DFT results

[ωB97M-V//ωB97X-D3(BJ)] the gas-phase protolysis Ti(N(CH3)2)4 + N2H4 → Ti(N(CH3)2)3(NH2NH) + HN(CH3)2: Eckart tunneling correction factor for the highest transition state at 100 °C = 2.2, Eckart tunneling correction factor for the highest transition state at 200 °C = 1.6, Eckart tunneling correction factor for the highest transition state at 300 °C = 1.4, Eckart tunneling correction factor for the highest transition state at 400 °C = 1.3